- Ca2ZrCrC2N2 [#194]: r²SCAN K0 157 GPa
- Rb3RhO2 [#92], double counting: following, kelvin: 1200: PBEsol+DMFT at 1200 K magnetic-ion contribution to the states at the poorer edge of the DMFT gap (0 if there is no gap or a wide band sets it) 58 %
- Au2Sc2SnS4 [#38]: r²SCAN+rVV10 density 6.09 g/cm3, energy above the convex hull of competing phases 81 meV per atom, cohesive energy per atom 4.80 eV atom⁻¹, DOS(EF) 0.10 per eV per atom
- Y2VO5 [#15]: r²SCAN+U atomic volume 14.0 A^3/atom
- Cu2Ti2O5 [#15]: r²SCAN calculated direct gap Eg^dir 0.13 eV
- Cu2Hf2O5 [#1]: r²SCAN density 8.30 g/cm3, energy above the convex hull of competing phases 125 meV per atom, cohesive energy per atom 6.44 eV atom⁻¹
- ZrW2B6 [R-3m]: GGA-PBEsol E_f -0.60 eV atom⁻¹
- InVI3 [#161]: r²SCAN+U+rVV10 density 5.17 g/cm3, energy above the convex hull of competing phases 112 meV per atom
- Mn2Fe2OsF15 [R-3c]: r²SCAN+U K0 20 GPa
- Ca3La12Ni5N15 [P2], (010) surface: r²SCAN E_surf 0.89 J/m²
- Ba3HfSe5 [P63/mcm]: r²SCAN atomic volume 29.3 A^3/atom
- NaSr3Ti2V2N8 [#99]: r²SCAN E_f -1.35 eV atom⁻¹
- La2GaSi [#11]: r²SCAN (remark: the magnetic order is undecided) net magnetic moment μ 0.00 μ_B/atom
- Ti6Fe24AlSi17(1 3 0) surface [#71], no spin: r²SCAN E_surf 2.55 J/m²
- BiRhO3 [#63]: r²SCAN+rVV10 atomic volume 12.0 A^3/atom
- zinc-blende GaAs [F-43m]: DD-RSH-CAM with spin-orbit coupling calculated band gap 1.42 eV; vs experiment: band gap = 1.43 eV (bulk)
- Mg3V2O5 [#166]: r²SCAN+U E_f -2.68 eV atom⁻¹
- vanadium monoxide [#221]: r²SCAN K0 244 GPa
- Li6Mn2ON2S [R3m]: HSE06 calculated direct gap Eg^dir 1.84 eV
- Mg2InC [C2/m]: r²SCAN atomic volume 17.6 A^3/atom
- Ca2Bi2(PO4)3Cl [P1]: r²SCAN density 4.68 g/cm3, energy above the convex hull of competing phases 30 meV per atom, cohesive energy per atom 5.18 eV atom⁻¹
- GeBPO5 [P21/c]: r²SCAN+rVV10 E_f -2.19 eV atom⁻¹
- YZn3GaBi4 [#1]: r²SCAN+rVV10 E_f -0.23 eV atom⁻¹
- Ti15CrAl16 [#123]: r²SCAN K0 109 GPa
- TaRu27Si26 [Pm-3m]: r²SCAN E_f -0.64 eV atom⁻¹
- V3In2Sn5 [#127]: r²SCAN E_f -0.05 eV atom⁻¹
- HfTi2C3(1 0 3) surface [#71]: r²SCAN E_surf 1.77 J/m²
- Nb6WBi [F4132], (100) surface: r²SCAN WF 3.92 eV
- pyrochlore sodium antimonate: DD-RSH-CAM with spin-orbit coupling calculated band gap 5.68 eV; vs experiment: NaSbO3 (ilmenite, R-3): band gap = 3.6 eV
- Mg3IrO6 [#206]: r²SCAN site magnetic moment (max.) 1.14 μB, saturation magnetic polarisation Js 0.00 T, energy of the lowest non-ferromagnetic order relative to the ferromagnetic state -73 meV per magnetic atom
- Bi2VO4 [#10]: r²SCAN+U+rVV10 density 8.36 g/cm3, energy above the convex hull of competing phases 141 meV per atom, DOS(EF) 0.08 per eV per atom
- Zn5Te3Se2 [P-4m2]: r²SCAN+rVV10 density 5.60 g/cm3, energy above the convex hull of competing phases 16 meV per atom, cohesive energy per atom 2.77 eV atom⁻¹